First-principles data

MnFe2Pt9 (P4/mmm, no. 123) was studied in DFT-r2SCAN (remark: not the ground state), where its volume equals 15 Å³/atom.
TiSe5 (Cmcm) (+2.4% biaxial strain in the (010) plane, other dimensions held) was studied in rev-vdW-DF2, where its strain energy per atom equals 10.63 meV atom⁻¹ and its average in-plane stress (tensile positive) equals 2.878 GPa.
Within DFT-PBEsol, MgBeSi2P4 (I-4) is found to have an elastic modulus C13 of 66.39 GPa, an elastic modulus C33 of 129.4 GPa, an elastic modulus C44 of 59.64 GPa, a Poisson's ratio (Voigt–Reuss–Hill average) of 0.273, a polycrystalline longitudinal sound velocity of 7.868 km/s and a v_t (polycrystal) of 4.394 km/s.
Al7P4Sb3 (R3) was studied in PET-OMat-S (machine-learned potential), where its elastic modulus C44 equals 33.51 GPa, its Poisson's ratio (Voigt–Reuss–Hill average) equals 0.256, its H_V (empirical estimate) equals 5.717 GPa, its polycrystalline longitudinal sound velocity equals 5.914 km/s, its v_t (polycrystal) equals 3.387 km/s and its Debye characteristic temperature from elastic data equals 386.4 K.
Within DFT-r2SCAN, Sr3Ta2O8 (R-3m) (-1% uniaxial strain along [1-100]) (remark: doubtful: the cells may differ in a second way, such as a distortion that only some of them made, so their differences needn't come from the stated change) is found to have a hole effective mass m_h* harmonically averaged over directions of 2.235 m_e, a strain energy per atom of 0.432 meV atom⁻¹ and an axial stress under uniaxial loading (tensile positive) of -0.791 GPa.
Within PET-OMAD-S (machine-learned potential), Sr2AgBi (P4/mmm, no. 123) (initially P4/mmm, polymorph 1) is found to have an enthalpy of formation of -0.5 eV per atom.
Within DFT-HSE06, FrKNaAs (P-3m1, no. 164) is found to have a volume of 42 Å³/atom.
Within r2SCAN+rVV10, ZrNi2Sb (P63/mmc, no. 194) is found to have an enthalpy of formation of -0.6 eV per atom.